DFT results

Task: estimate the r2SCAN result for P on O's site in β-Ga2O3 (C2/m) (on the O site with 3 Ga neighbours at a mean 1.91 Å, net spin 1 μB at charge +2 and 0 μB at charge +1, in a metastable form at charge +1) (remark: one charge is never the lowest (negative U); the host also self-traps holes; such barriers missed their lab check, and real ones can be far lower).
Answer: classical capture barrier from the configuration-coordinate curves (hole capture at charge +1) 0.03 eV and Marcus capture barrier (hole capture at charge +1) 0.02 eV

Task: estimate the HSE06 result for Cu substituting for Y (CuY) in cubic yttrium oxide (Y site, CN = 6 (O), d$_{avg}$ = 2.28 Å, M = 2 μB (q = 0), 1 μB (q = -1), metastable at q = 0) (remark: the carrier changes its orbital on the way; the host also self-traps holes; from an extrapolated curve; such barriers missed their lab check, and real ones can be far lower).
Answer: classical capture barrier from the configuration-coordinate curves (hole capture at charge -1) 0.01 eV

Task: estimate the DD-r2SCAN result for Mo on Al's site in α-Al2O3 (R-3c) (net spin 2 μB at charge -1 and 1 μB at charge -2) (remark: such barriers missed their lab check, and real ones can be far lower).
Answer: classical capture barrier from the configuration-coordinate curves (electron capture at charge -1) 0.00 eV and Marcus capture barrier (electron capture at charge -1) 0.00 eV

Q: What does HISS give for Au substituting for Zn (AuZn) in zinc oxide (ZnO) (spin-polarized, total moment 1 μB at charge state 0 and 0 μB at charge state -1) (remark: from an extrapolated curve; such barriers missed their lab check, and real ones can be far lower)?
A: The classical capture barrier from the configuration-coordinate curves (hole capture at charge -1) is 0.50 eV.